First-principles data

- W4Se7S [R3m], sheet, 2 layers: r2SCAN+D3(BJ) mean NN distance 2.488 angstrom, separation of the outermost nuclei along the surface normal 9.912 angstrom, average interlayer distance d 6.536 angstrom